The initial uptake of isopropoxodimethylaluminium with no inhibitor on clean copper (111) versus OH-terminated amorphous SiO$_2$ (4.1 OH/nm²) (p$_{precursor}$ = 10 Pa) was studied in transition-state theory on r²SCAN+rVV10 (no better than guessing on published processes) (remark: this method missed its lab check on sticking probabilities; first steps on ideal surfaces, not a film's selectivity; one patch of a glass that a learned potential made; the reference surface relaxed to a lower form; the slab has a lower form; this approach missed its lab check on selectivity; uptake on Cu(111) may be too high; uptake on SiO2 may be too high), where its log10 of the uptake rate on Cu(111) over that on SiO2 (150 °C) equals 0.0, its log10 of the uptake rate on Cu(111) over that on SiO2 (250 °C) equals 0.0 and its log10 of the uptake rate on Cu(111) over that on SiO2 (350 °C) equals 0.0.